## borophosphosilicate glass with a 3:2:14 molar ratio of boron to phosphorus to silicon (model composition Si₂₈B₆P₄O₇₅), one H2 molecule, site of lowest insertion energy in one supercell, nearest atom of the unperturbed glass 3.06 Å from its center, tightest contact H–O 2.73 Å
rev-vdW-DF2 on r2SCAN+rVV10 geometries results
remark: not checked against measurements; the glass is a bond-switching model
solution energy (relative to the free gas, negative if bound): -0.16 eV

## amorphous CaMgSi₂O₆ with one added Cu atom, total charge +2, EF halfway between the band edges, sample mean over cells with the metal at each cell's lowest-energy site
r2SCAN+rVV10 on r2SCAN geometries results
remark: not checked against measurements; a learned potential made the glass
solution energy relative to bulk Cu: 2.18 eV
dissolution energy with respect to a free Cu atom: -1.96 eV

## ditantalum nitride (P3̄1m, no. 162), substitutional ruthenium impurity at the nitrogen site, lowest of the nonequivalent sites, elemental-reference or zero-vacancy-energy bounds for the rich limits, equilibrium with other compounds disregarded
r2SCAN meta-GGA results
remark: not checked against measurements
heat of solution of bulk ruthenium at the Ta-rich limit: 4.34 eV
heat of solution of bulk ruthenium at the N-rich limit: 7.42 eV

## borosilicate glass (4 B : 15 Si) with a single Li interstitial, total charge +1, EF halfway between the band edges, sample mean over cells with the metal at each cell's lowest-energy site
r2SCAN meta-GGA results
remark: not checked against measurements; the glass is a bond-switching model
solution energy relative to bulk Li: -1.66 eV
dissolution energy with respect to a free Li atom: -3.23 eV

## Ni3Si (Pm-3m), F trapped at a vacancy of Si, F next to 12 Ni, including the vacancy's formation, F taken from HF with release of H2, removed Si referred to the pure element
RPBE on rescaled r2SCAN geometries results
remark: not checked against measurements
energy of solution ΔE_sol (ZPE not included): 5.29 eV

## a-C:H network whose H atomic fraction is 36% (represented by C₉₆H₅₄), one triplet O2 molecule, site of lowest insertion energy in one supercell, nearest atom of the unperturbed glass 2.88 Å from its center, tightest contact O–H 2.67 Å
rev-vdW-DF2 on r2SCAN+rVV10 geometries results
remark: not checked against measurements; the glass is a bond-switching model; the search can miss sites where the gas takes an electron or reacts; another electronic state may be lower
solution energy (relative to the free gas, negative if bound): -0.39 eV

## hydrogenated amorphous silicon carbonitride (SiCN:H) with 21% H (modelled as Si46N32C26H28), one N2 molecule, at one cell's lowest site, centred 2.18 Å from the nearest atom of the undisturbed glass, closest contact N to H 2.21 Å
r2SCAN on r2SCAN+rVV10 geometries results
remark: not checked against measurements; the glass is a bond-switching model; for the intact gas, which may also react with the glass
solution energy (relative to the free gas, negative if bound): 0.48 eV

## amorphous SiO_x (x = 1.75) in a supercell of composition Si₄₀O₇₀, one H2O molecule, site of lowest insertion energy in one supercell, nearest atom of the unperturbed glass 2.71 Å from its center, tightest contact H–O 2.06 Å
rev-vdW-DF2 on r2SCAN+rVV10 geometries results
remark: not checked against measurements; the glass is a bond-switching model
solution energy (relative to the free gas, negative if bound): -0.58 eV

## single Sr impurity atom in fluorosilicate glass (FSG) (SiOF) with 7% F, total cell charge 0, mean over cells of the lowest-energy site
PBEsol on r2SCAN geometries results
remark: not checked against measurements; the glass is a bond-switching model
solution energy relative to bulk Sr: -0.60 eV
dissolution energy with respect to a free Sr atom: -2.41 eV

## CuAl2 (I4/mcm), S trapped at a vacancy of Al, S next to 4 Al and 2 Cu, including the vacancy's formation, S taken from S2 gas, removed Al referred to the pure element
PBEsol on rescaled r2SCAN geometries results
remark: not checked against measurements
energy of solution ΔE_sol (ZPE not included): -0.32 eV
solution energy E_sol with r²SCAN ZPE: -0.30 eV

## a-SiC:H (42 at.% H, Si₄₀C₄₄H₆₀), one N2 molecule, site of lowest insertion energy in one supercell, nearest atom of the unperturbed glass 2.3 Å from its center, tightest contact N–H 2.43 Å
r2SCAN on r2SCAN+rVV10 geometries results
remark: not checked against measurements; the glass is a bond-switching model
solution energy (relative to the free gas, negative if bound): 0.27 eV

## an extra Al atom in amorphous HfSiO4, charge +1, Fermi level at mid-gap, mean over cells' lowest sites
r2SCAN+rVV10 on r2SCAN geometries results
remark: not checked against measurements; a learned potential made the glass
solution energy relative to bulk Al: -0.83 eV
dissolution energy with respect to a free Al atom: -4.57 eV

## RuTi (Pm3̄m, no. 221), substitutional tungsten impurity at the ruthenium site
RPBE on r2SCAN geometries results
remark: not checked against measurements
heat of solution of tungsten (references: bulk W and bulk Ru): 1.37 eV

## amorphous Ta₅₀C₂₅N₂₅ with one added Ti atom, atom relaxed after insertion at the largest voids, unweighted mean over sites
r2SCAN meta-GGA results
remark: not checked against measurements; a learned potential made the glass; the glass settled further at some sites
solution energy relative to bulk Ti: -1.32 eV

## TiSi2 (Fddd), interstitial F, most stable site with zero-point energy, F next to 2 Si and 1 Ti, F taken from HF with release of H2
r2SCAN meta-GGA results
remark: not checked against measurements
solution energy E_sol including zero-point energy: 2.59 eV

## amorphous TiN with one added Rh atom, atom relaxed after insertion at the largest voids, unweighted mean over sites
PBEsol on r2SCAN geometries results
remark: not checked against measurements; a learned potential made the glass
solution energy relative to bulk Rh: 0.37 eV

## W (Im-3m), interstitial B, most stable site, B next to 6 W, B taken from B2H6 with release of H2
RPBE on rescaled r2SCAN geometries results
remark: the same calculation in r2SCAN missed its lab check on heats of solution
energy of solution ΔE_sol (ZPE not included): 2.17 eV
solution energy E_sol with r²SCAN ZPE: 1.88 eV

## an extra La atom in fluorosilicate glass (SiOF) with 7% F, charge +1, Fermi level at mid-gap, mean over cells' lowest sites
r2SCAN+rVV10 on r2SCAN geometries results
remark: not checked against measurements; the glass is a bond-switching model
solution energy relative to bulk La: -1.71 eV
dissolution energy with respect to a free La atom: -5.92 eV

## single Zn interstitial in low-density amorphous SiO₂, total cell charge 0, mean over cells of the lowest-energy site
r2SCAN+rVV10 on r2SCAN geometries results
remark: not checked against measurements; the glass is a bond-switching model
solution energy relative to bulk Zn: 1.37 eV
dissolution energy with respect to a free Zn atom: -0.31 eV

## nickel monoaluminide (Pm3̄m, no. 221), O bound to the Ni vacancy, O coordination: 4 Al + 1 Ni, incl. E_f of the Ni vacancy, μ_O from O₂(g), μ_Ni from elemental Ni
RPBE on rescaled r2SCAN geometries results
remark: not checked against measurements
energy of solution ΔE_sol (ZPE not included): -0.50 eV
solution energy E_sol with r²SCAN ZPE: -0.49 eV

## La₂O₃ (amorphous), one H2O molecule, site of lowest insertion energy in one supercell, nearest atom of the unperturbed glass 2.64 Å from its center, tightest contact H–O 1.54 Å
rev-vdW-DF2 on r2SCAN+rVV10 geometries results
remark: not checked against measurements; a learned potential made the glass; for the intact gas, which may also react with the glass; a structure isn't fully relaxed
solution energy (relative to the free gas, negative if bound): -1.34 eV

## cobalt disilicide (Fm3̄m, no. 225), substitutional magnesium impurity at the cobalt site
RPBE on r2SCAN geometries results
remark: not checked against measurements
heat of solution of magnesium (references: bulk Mg and bulk Co): 3.51 eV

## amorphous silicon oxycarbide with 9% C and no H (modelled as Si42C10O64), one HCl molecule, at one cell's lowest site, centred 3.31 Å from the nearest atom of the undisturbed glass, closest contact H to O 2.15 Å
r2SCAN+rVV10 results
remark: not checked against measurements; the glass is a bond-switching model; for the intact gas, which may also react with the glass
solution energy (relative to the free gas, negative if bound): -0.48 eV
ZPE correction to the solution energy: 0.04 eV

## an extra Sn atom in amorphous Ta36Si14N50, relaxed from the largest voids, mean over sites
PBEsol on r2SCAN geometries results
remark: not checked against measurements; a learned potential made the glass; the glass settled further at some sites
solution energy relative to bulk Sn: 1.33 eV